DFT results

formula; system; method; remark; result
SiO2 on Si(001) (model 2); "O atom (bonded to 2 Si at 1.64 to 1.65 Å with an angle of 163°; 3.8 Å from the defect's centre; 2.4 Å into the amorphous SiO2 from the interface) at interstitial H (charge +1; 5.4 Å into the amorphous SiO2 from the interface) in a stack"; PBEsol ΔSCF on HSE06 geometries; "atoms' shifts narrowly missed their lab check; one small model of the interface"; "core-level O 1s binding-energy shift (relative to the same atom without the defect) 0.59 eV; initial-state part of the O 1s shift (relative to the same atom without the defect) 0.61 eV; final-state (screening) part of the O 1s shift (relative to the same atom without the defect) -0.02 eV"
non-crystalline SiO2 with 1 mol of OH per 6 mol of Si (simulation cell Si36O75H6); reaction Si-OH + NH3 → Si-NH2 + H2O of one molecule with one Si-OH bond, at one 1.61 Å bond picked for a low transition state, with the attacked Si bonded to 4 O, and the leaving O to 1 H and 1 Si at an angle of 125° to the bond; r²SCAN on r²SCAN+rVV10 geometries; "the same calculation in r2SCAN+rVV10 missed its lab check on reaction energies; the glass is a bond-switching model"; reaction energy (from the free gas and the empty glass, with the by-product removed to the gas, negative if favourable) 0.62 eV
SiH2(NHtBu)2 adsorbed on amorphous SiO2 with 4.1 Si-CH3 per nm²; coverage 0.69 per nm², intact; r²SCAN+rVV10; "not checked against measurements; one small patch, and a learned potential made the glass"; adsorption energy (negative if bound) -0.65 eV
hydroxyl-terminated α-Al2O3(0001) at a bridging OH coverage of 15.3 nm⁻²; "O atom (in C2H6AlO3; bonded to O and Al; accepting an H bond from O) of the adsorbed product of the step O-AlMe2* + O3 → O-AlMe(OOOMe)* (earlier: AlMe3 monomer binds at O-H and loses Me as CH4), coverage 0.73 per nm²"; HSE06 ΔSCF on r²SCAN+rVV10 geometries; "its lab check passed, but had no case like this; the product may have lower forms"; "core-level O 1s binding energy (from the vacuum level of the adsorbate-free surface, calibrated to one measured line) 535.98 eV; core-level O 1s binding-energy shift (relative to the substrate's own line) 1.82 eV"
interstitial H2 in a-InGaZnO with In:Ga:Zn = 5:1:6; mean over sites beside voids, Fermi level at the conduction band minimum, against H2 gas; HISS; "a learned potential made the glass; not checked against measurements"; formation energy (charge 0, where H2 stays whole) 0.21 eV
freestanding 5-cation-layer (010) slab cleaved from bulk C2/m β-Ga2O3; indexed on a 12.2 × 3.0 × 5.8 Å cell, bare; r²SCAN+rVV10; "not checked against measurements; it may have no barrier to the lower form; only metastable"; "mean bond length in cation layer 1 (counted from the face with the higher vacuum level) 1.834 Å; mean bond length in cation layer 2 (counted from the face with the higher vacuum level) 1.890 Å; mean bond length in cation layer 3 (counted from the face with the higher vacuum level) 1.936 Å; mean bond length in cation layer 4 (counted from the face with the higher vacuum level) 1.935 Å; mean bond length in cation layer 5 (counted from the face with the higher vacuum level) 1.833 Å"
pair of neutral H and P atoms in vacuum; lowest electronic state found, spin-unrestricted; scalar-relativistic r²SCAN; -; "expectation value of S² (0.25 Å apart) 2.01; expectation value of S² (0.3 Å apart) 2.01; expectation value of S² (0.35 Å apart) 2.01; expectation value of S² (0.4 Å apart) 2.01; expectation value of S² (0.45 Å apart) 2.01; expectation value of S² (0.5 Å apart) 2.01"
amorphous oxide with a metal composition of In:Ga:Zn = 2:2:1; "Zn atom (bonded to 4 O; 2.30 Å from the defect) at interstitial H (charge -1; as a hydroxyl; nearest metals Zn at 2.3 Å, Ga at 2.4 Å, Ga at 2.4 Å, In at 2.8 Å and In at 2.9 Å)"; DFT (r2SCAN); "not checked against measurements; a learned potential made the glass; it may ionize in a larger cell; metals trap two of the electrons, and in HSE06 such forms are almost never as stable as charge +1; without the cell's charged background, about 0.2 eV higher per unit of positive charge; with the core hole its sign may differ"; "initial-state Zn 1s binding-energy shift (relative to its element's mean in the defect-free film) 0.11 eV; initial-state Zn 1s binding-energy shift (relative to the same atom without the defect) -0.01 eV"
gas-phase reaction AlEt3(NMe3) → AlEt3 + NMe3; -; ωB97M-V//PBE0-D3(BJ); this method missed its lab check; "bond dissociation enthalpy at 298 K 115.9 kJ/mol; Gibbs energy of reaction at 298 K and 1 bar 61 kJ/mol; Gibbs energy of reaction at 500 K and 1 bar 24 kJ/mol; Gibbs energy of reaction at 700 K and 1 bar -12 kJ/mol"
the gas-phase dissociative ionization e⁻ + RhCp(CO)(SMe2) → RhCp(CO) + Me2S⁺ + 2 e⁻; -; ωB97M-V//ωB97X-D3(BJ); "not checked against measurements; a ground state's spin is unsure"; thermochemical threshold energy at 0 K 10.23 eV
β-trisilicon tetranitride; substitutional boron impurity at the silicon site next to a missing nitrogen atom, charge 0, on the N site with 3 Si at 1.73 Å; DFT (r2SCAN); the vacancy's electrons may be shared out unevenly; "Bader charge of N (mean over 3 atoms 1.9 Å from the defect's centre) -2.28 e; Bader charge of Si (mean over 2 atoms 2.4 Å from the defect's centre) 2.29 e; Bader charge of N (one atom 2.8 Å from the defect's centre) -2.29 e; Bader charge of N (mean over 2 atoms 3.0 Å from the defect's centre) -2.31 e; Bader charge of N (mean over 2 atoms 3.1 Å from the defect's centre) -2.30 e; Bader charge of Si (mean over 2 atoms 3.4 Å from the defect's centre) 3.08 e"
β-carborundum; substitutional strontium impurity at the carbon site; DD-RSH-CAM; -; "distance from the Sr atom to its nearest neighbour, Si (charge +4) 2.63 Å; displacement of the Sr atom from the lattice site (charge +4) 0.14 Å; distance from the Sr atom to its nearest neighbour, Si (charge +3) 2.67 Å; displacement of the Sr atom from the lattice site (charge +3) 0.11 Å; distance from the Sr atom to its nearest neighbour, Si (charge +2) 2.49 Å; displacement of the Sr atom from the lattice site (charge +2) 0.92 Å"
gas-phase reaction GaH2I → GaH + HI; -; r²SCAN-D4//PBE0-D3(BJ); not checked against measurements; reaction enthalpy at 298 K 209.8 kJ/mol
FSG (SiOF) with 7 at.% F (modeled as Si36F8O68); reaction Si-F + HCl → Si-Cl + HF of one molecule with one Si-F bond, at one 1.58 Å bond picked as typical, with the attacked Si bonded to F at 1.58, O at 1.60, O at 1.60 and O at 1.62 Å, and the leaving F to 1 Si; r²SCAN+rVV10; the glass is a bond-switching model; "computed gap of the cell at Γ (before the molecule comes) 6.45 eV; computed gap of the cell at Γ (with the molecule beside it, before it reacts) 6.05 eV; computed gap of the cell at Γ (at the transition state) 6.24 eV; computed gap of the cell at Γ (in the product) 6.37 eV"
polar o-ZrO2 with 6.25% of the cations replaced by Sc and 1.56% of the O sites left vacant as compensation; (001) film at -3% biaxial strain, one quasi-random Zr30Sc2O63 cell, single domain, axis 1 the long one and 3 along the polarization as counted from fluorite; DFT (PBEsol); "not checked against measurements; functionals disagree widely"; piezoelectric constant e33 -0.30 C/m²
single Ru adatom on the Ru_0.75Au_0.25 surface alloy on Ru(0001) (alloyed in the top layer only); -; RPBE; "the same calculation in r2SCAN+rVV10 missed its lab check on metal adatoms; the added element's arrangement is assumed"; adsorption energy from the free atom (negative if bound) -4.936 eV